First-principles data

crystal & case & theory & remark & quadrupole coupling C_Q of ¹⁷O [MHz] \\
\hline
melt-quenched amorphous InGaZnO$_4$ (quench rate 270 K/ps) & O atom (bonded to 2 Ga and 1 Zn; 1.92 Å from the defect) at interstitial H (charge +1; as a hydroxyl; nearest metals Zn at 2.4 Å, Zn at 2.6 Å, In at 2.7 Å, Ga at 3.0 Å and In at 3.0 Å) & LAK on r2SCAN geometries & such values missed their lab check; a learned potential made the glass; includes a lasting rearrangement of the glass & 3.75 \\